Compound	Space group	Case	Functional	Remark	Result
beta-Si3N4	P63/m	Ga on Si's site, charge 0, spin 1/2, about Cs symmetry, nucleus: N with 2 Si at 1.77 Å and 1 Ga at 1.95 Å, with the most spin	r2SCAN on HSE06 geometries	-	quadrupolar coupling constant C$_{Q}$ for nitrogen-14 3.07 MHz; site spin magnetisation (Voronoi-cell integration) 0.628 electrons
GaN	-	$\mathrm{Ga_{i}}$ defect, charge +2, spin 1/2, about C3v symmetry, nucleus: N with 4 Ga at 1.93 to 1.95 Å, 5.85 Å from the atom with the most spin, mean of 3 alike	DD-PBE0 on HSE06 geometries	the sign means little, as η is near 1	quadrupolar coupling constant C$_{Q}$ for nitrogen-14 0.12 MHz
AlN	-	$\mathrm{Al_{N}}$ defect, charge +1, spin 3/2, about C3v symmetry, nucleus: N with 4 Al at 1.88 to 1.89 Å, 2.95 Å from the atom with the most spin, mean of 3 alike	r2SCAN on HSE06 geometries	-	quadrupolar coupling constant C$_{Q}$ for nitrogen-14 0.38 MHz; site spin magnetisation (Voronoi-cell integration) 0.098 electrons